DFT results

Crystal & Space group & Case & Theory & Calculated minimum direct energy gap [eV] \\
\hline
ordered Mg$_{0.5}$Cd$_{0.25}$Zn$_{0.25}$Se & I$\bar{4}$2m & (100) facet, 8.9-Å-thick slab & HISS & 1.506 \\
magnesium bismuthide & - & (0001) film, approx. thickness 14 Å, Sb instead of the outermost Bi & BEEF-vdW & 0.459 \\
Fr2NaInF6 & Fm-3m & - & r2SCAN & 6.080 \\
ordered In$_{0.25}$Ga$_{0.25}$Al$_{0.5}$P & I$\bar{4}$2m & - & HSE06 & 2.437 \\